Simulation summary

Within DFT (PBEsol), MnCoNi2 [C2/m] is found to have a volume of 10.8 Å³ per atom.

Within PET-OMat-S (machine-learned potential), Mn2Ir4TlAl [P4/mmm] (remark: not the ground state; without LO-TO splitting) is found to have a highest zone-center phonon frequency of 336 cm⁻¹.

Within HSE06 hybrid DFT, CdMg2ZnS4 [P3m1] (P3m1 order with 30% unlike pairs) is found to have a computed band gap of 3.01 eV.

Within r2SCAN meta-GGA, Mn3Co2PtNi2 [Fmm2] (+2.4% biaxial strain in the (001) plane, other dimensions held) (remark: doubtful: it relaxed to a cell whose proportions differ from the given one's by over 8%) is found to have a density of states within about 0.4 eV of the Fermi level of 0.627 states/eV per atom, a largest spin moment on one atom of 3.924 μB, an energy relative to the unstrained cell of 14.27 meV/atom and a mean in-plane stress, positive in tension of 7.159 GPa.